Simulation summary

hydroxylated α-Al2O3(0001), with 15.3 bridging OH per nm², Si atom (in C3H9Si; bonded to 3 C, and to O of the surface) of the adsorbed product of the step O-H* + SiMe3Cl → O-SiMe3* + HCl, coverage 0.73 per nm² / r2SCAN+rVV10 (remark: the product may have lower forms) / shortest Si–C bond length: 1.87 Å / d_max(Si–C): 1.89 Å / silicon–oxygen bond distance to the surface: 1.66 Å / height along the surface normal, measured from the adsorbate-free slab's topmost heavy atom: 1.8 Å
α-cristobalite SiO2(101) with 2.4 OSiMe3 and 2.4 OH per nm², Si atom (in C3H9Si; bonded to 3 C, and to O of the surface) of the adsorbed product of the step O-H* + SiMe3(NMe2) → O-SiMe3* + HNMe2, coverage 0.61 per nm² / r2SCAN+rVV10 (remark: one of several forms of this termination; the product may have lower forms) / shortest Si–C bond length: 1.86 Å / d_max(Si–C): 1.87 Å / silicon–oxygen bond distance to the surface: 1.66 Å / height along the surface normal, measured from the adsorbate-free slab's topmost heavy atom: -1.8 Å